Calculated properties

Ag2GePtSr (space group #107) / DFT (PBEsol) / in-plane ρ_0 × λ (⊥ c): 15.54 10⁻¹⁶ Ω m² / ρλ figure of merit for c-axis transport: 11.84 10⁻¹⁶ Ω m² / Poisson's ratio (Voigt–Reuss–Hill average): 0.356 / longitudinal wave velocity of the polycrystalline aggregate: 3.617 km s⁻¹ / speed of sound (shear waves, polycrystal): 1.710 km s⁻¹ / θ_D from the mean sound velocity: 209.1 K
AuCrZr2 (space group #225), in the unit cell of Zr2MoAu / SCAN / magnetization M: 0.57 Bohr magnetons per atom